Simulation summary

crystal; space group; case; method; result
zinc nickel oxide (ZnNi3O7); No. 148; -; r2SCAN+U; polaron-renormalized electron effective mass 2.1 mₑ
C6H12Cl2MnN4O2; No. 14; -; r2SCAN + spin-orbit coupling; "Mn orbital moment for magnetization along [−0.01 0 1] 0.003 Bohr magnetons; Mn orbital moment for magnetization along [1 0 0.11] 0.003 Bohr magnetons"
CaBi2O4; C2/c; electrons; r2SCAN + spin-orbit coupling; "peak thermoelectric power factor per relaxation time at 600 K 14 ×10¹⁰ W/(m K² s); peak thermoelectric power factor per relaxation time at 900 K 15 ×10¹⁰ W/(m K² s)"
MoO(SO4); No. 2; at 300 K; r2SCAN+U; "a-axis κ_ph within one 100 nm crystallite 3.8 W m-1 K-1; lattice contribution to the thermal conductivity along b within one grain of size 100 nm 3.6 W m-1 K-1; lattice contribution to the thermal conductivity along c within one grain of size 100 nm 4.3 W m-1 K-1"